DFT results

formula	symmetry	system	functional	remark	result
cyclo[C(CH$_2$CH$_3$)(O)CHCCHCH]* → CH$_3$CH$_2$C(O)CHCCHCH* on Ir(211)	-	-	r²SCAN+rVV10//rev-vdW-DF2	not checked against measurements	reaction energy with each species adsorbed separately -1.08 eV
CrB-type molybdenum monoboride	-	J ∥ [001] on (010), single crystal, Fuchs-Sondheimer-type diffuse surfaces with p = 0	r²SCAN + a Boltzmann size-effect model	not checked against measurements; its bulk resistivity comes from a calculation that missed its lab check	resistivity of a 5 nm wide square wire at 295 K 21.7 μΩ cm; resistivity of a 10 nm wide square wire at 295 K 15.9 μΩ cm; resistivity of a 20 nm wide square wire at 295 K 12.9 μΩ cm
gaseous SbH2(OiPr)	-	name: dihydrido(isopropoxo)antimony	CCSD(T)//ωB97X-D3(BJ)	not checked against measurements; the ion is at best metastable	IP_ad 8.79 eV
m-phase Hf$_{0.5}$Zr$_{0.5}$O$_2$ (P21/c), Sc dopant at 6.25% of cation sites, O vacancies at 1.56% (charge-compensating) and 1.56% (uncompensated) of O sites	-	fully relaxed, single Hf$_{15}$Zr$_{15}$Sc$_2$O$_{62}$ SQS	HSE06 on r²SCAN+rVV10 geometries	not checked against measurements	shift of the highest occupied level from its position in the polar Pca2_1 phase, using anion alignment -0.13 eV; conduction band minimum relative to that of the polar Pca21 phase (aligned at the anions) -0.02 eV
the reaction Rh(CH2CHCH2)3* + H* → Rh(CH2CHCH2)2* + CH3CHCH2* on Rh(111)	-	-	r²SCAN+rVV10//rev-vdW-DF2	the same calculation in rev-vdW-DF2 missed its lab check; only an estimate, as no saddle converged; the slab's lower magnetic state isn't used	barrier height from the separately adsorbed reactants 0.56 eV
a-InGaZnO (In:Ga:Zn = 1:3:6)	-	O atom (bonded to 2 Ga and 1 Zn at 1.81 to 2.03 Å), defect-free, melt-quenched sample 4	r²SCAN with semicore states	such values missed their lab check; a learned potential made the glass	C_Q(¹⁷O) 5.77 MHz
an interstitial O2 molecule in amorphous In-Ga-Zn oxide (In:Ga:Zn = 2:1:3)	-	charge -1, as a superoxide ion, with O bonded to Zn at 2.17 Å, In at 2.35 Å, and O bonded to Zn at 2.12 Å, Zn at 2.13 Å	r²SCAN	a learned potential made the glass	d(O–O) 1.332 Å; wavenumber of the highest harmonic normal mode of the defect in a frozen host 1096 cm-1; mean QTAIM charge of those O atoms -0.43 e
interstitial H near the interface of amorphous HfO2 on amorphous Al2O3	-	0.3 Å into the amorphous Al2O3 from interface 2, bonded to 1 O at charge +1, bonded to 2 Hf at charge -1, Fermi level at the VBM of amorphous HfO2, against H2 molecules	HSE	one site in one model; not converged with the cell's size; not checked against measurements	defect formation energy E$_f$ for q = -1 3.77 eV
[Ga(C$_2$H$_6$O$_7$P$_2$)(H$_2$O)$_4$]⁺ in aqueous solution	-	octahedral, singlet, ligand bound by 2 phosphoryl O, protonated at alcohol O and phosphoryl O ×2; ligand, in any protonation state: 1-hydroxyethane-1,1-diphosphonate	B3LYP-D4/C-PCM with no outer waters	-	bond length from Ga to the ligand's phosphoryl O 1.953 Å; r$_{min}$(Ga–O$_{water}$) 2.016 Å; longest Ga–O(H2O) bond 2.026 Å
aqueous reaction in which the HO$_2$⁻ anion oxidizes the germanium–silicon bond of the SiGe model cluster GeH(GeH$_3$)(SiH$_3$)-SiH$_3$	-	3 more waters included explicitly, 1 mol dm⁻³ etchant, oxidation proceeds stepwise	PBE0-D3(BJ)/SMD//B3LYP-D4	this method missed its lab check; the change with temperature is unreliable; ωB97M-V's barriers for Ge and SiGe are far above those from measured etch rates	log10 of the Eyring rate constant per bond (s⁻¹) at 80 °C and 1 M etchant 4.5
nickel monosilicide	Pnma, #62	isolated [010] nanowire with a diameter of 0.8 nm, made, 14 atoms per unit cell, composition Ni$_7$Si$_7$	PBEsol on rescaled r²SCAN geometries	partly reconstructed from the ideal cut; functionals differ widely on its moments; its moments gain little, and may vanish with more k-points	max. site magnetic moment 0.00 Bohr magnetons
gaseous GeH3(NCO)	-	name: (isocyanato)germane	ωB97M-V//ωB97X-D3(BJ)	not checked against measurements	IE_v 10.75 eV; IP_ad 10.38 eV; EA_adiab 0.00 eV; vertical detachment energy (VDE) of the anion 2.18 eV
SnF$_4$(001) surface	-	reaction Sn(CH3)2* + F* + Al(CH3)3(g) → Sn(CH3)3* + AlF(CH3)2(g) at a top Sn atom (originally bonded to 6 F), surface unit cell of 1.65 nm²	rev-vdW-DF2//r²SCAN+rVV10	not checked against measurements; a state may be metastable	reaction energy of ligand uptake -0.96 eV
gas-phase reaction WCl2(OiPr)4 → WCl2(OiPr)3 + OiPr	-	-	ωB97M-V//PBE0-D3(BJ)	not checked against measurements	ΔH$_{diss}$(298 K) of the bond 307.9 kJ/mol; Gibbs free energy change of the reaction at 298 K and 1 bar 246 kJ/mol; Gibbs free energy change of the reaction at 500 K and 1 bar 203 kJ/mol; Gibbs free energy change of the reaction at 700 K and 1 bar 159 kJ/mol
amorphous In-Ga-O with In:Ga = 1:5	-	Ga atom (bonded to 5 O; 2.67 Å from the defect) at an O vacancy holding two H (charge 0; as two H on metals; the missing O was bonded to 1 In and 3 Ga; nearest metals Ga at 2.1 Å, Ga at 2.1 Å, In at 2.3 Å, Ga at 2.8 Å and In at 3.5 Å)	HSE06 on r²SCAN geometries	such values missed their lab check; a learned potential made the glass	quadrupole interaction constant C_Q of the ⁷¹Ga nucleus -22.6 MHz
diamond-cubic germanium	-	substitutional zirconium impurity ($\mathrm{Zr_{Ge}}$), charge-neutral defect, Zr displaced from the lattice site after relaxation	GGA-PBEsol	from a small supercell, whose images affect the defect strongly; the host's gap nearly or wholly closes in this functional	spring constant for stretching between zirconium and each of the 3 closest germanium atoms adjacent to it or to its initial position 8.9 eV/Å²; radial force constant for the 4th shortest Zr–Ge contact (counting Ge atoms neighbouring Zr or its unrelaxed site) 2.0 eV/Å²; Zr–Ge stretching force constant for the 5th to 7th nearest Ge among the neighbors of Zr and of its initial site 0.9 eV/Å²
MoOBr adsorbed on the Si-terminated (10-11) surface of hexagonal MoSi$_2$	-	-	rev-vdW-DF2	this method missed its lab check on binding energies	Gibbs adsorption energy within the harmonic approximation at 200 °C and 10 Pa -4.02 eV; Gibbs adsorption energy within the harmonic approximation at 300 °C and 10 Pa -3.71 eV; Gibbs adsorption energy within the harmonic approximation at 400 °C and 10 Pa -3.41 eV
a-SiCN:H with 39 at.% H (modeled as Si$_{36}$N$_{22}$C$_{28}$H$_{54}$)	-	reaction Si-H + H2 → Si-H + H2 of one molecule with one Si-H bond, single site chosen for low product energy, bond length: 1.46 Å, attacked Si coordination: 1 H + 3 N, leaving H coordination: 1 Si	r²SCAN+rVV10	the glass is a bond-switching model; an exchange, so it measures only a rearrangement of the glass	ZPE of products minus ZPE of reactants (free gas and empty glass as reactants, by-product removed to the gas phase) -0.01 eV
monoclinic hafnium oxide	P2$_1$/c, #14	substitutional zirconium impurity at the hafnium site ($\mathrm{Zr_{Hf}}$), charge -1, spin 1/2, about C1 symmetry, nucleus: Hf with 7 O at 2.06 to 2.25 Å, 3.41 Å from the atom with the most spin	PBEsol on HSE06 geometries	hardly checked against measurements for such a metal; the orbital term is left out, and may be large; the isotropic part lacks core polarization	Hf-177 isotropic HFCC 12.4 MHz; ¹⁷⁷Hf anisotropic hyperfine parameter b (A∥ = a + 2b) -0.99 MHz
bare Ru(0001)	-	reaction PhPO3H2 → C6H6O3P* + H* (by C-H scission; PhPO3H2 = phenylphosphonic acid), 1.01 nm² cell	r²SCAN+rVV10	-	atoms-in-molecules (AIM) charge of the reacting C atom at the transition state -0.24 e; atoms-in-molecules (AIM) charge of the reacting H atom at the transition state -0.05 e
gaseous CuS	-	name: copper monosulfide	PBE0-D3(BJ)//ωB97X-D3(BJ)	not checked against measurements	IE_v 8.57 eV; IP_ad 8.58 eV; electron affinity (vertical) 1.90 eV; EA_adiab 1.91 eV; vertical detachment energy (VDE) of the anion 1.90 eV
aqueous-phase [PtCl2(OH)(H2O)]−	-	sq. planar, 2S + 1 = 1	ωB97M-V/SMD//B3LYP-D4 with 12 explicit outer waters	-	total IAO charge of the explicit outer hydration shell -0.17 e
zinc-blende-type GaN alloyed with Mg and Ti at cation fractions of 8.33% and 8.33%, respectively	-	fully relaxed, single Ga$_{40}$Mg$_4$Ti$_4$N$_{48}$ SQS	r²SCAN	not checked against measurements	energy relative to the wurtzite phase 8.5 meV per formula unit
Si$_{0.5}$Ge$_{0.5}$(100)-2×1 capped with one F per dimer atom	-	etch step F(g) → F (on the site's own Si), with the surface's Ge-Si (the named bond) parted (the first reaction of F• near the Si-Ge dimer bond of (*Ge)2(*GeF)SiF), starting geometry around one Si atom: Si-F bond of 1.59 Å, Si-Ge bonds of 2.38, 2.39 and 2.46 Å, in a cell of 1.22 nm²	r²SCAN+rVV10	not checked against measurements; one random arrangement of the alloy	ΔE$_{rxn}$ (separated reactants → product) -4.49 eV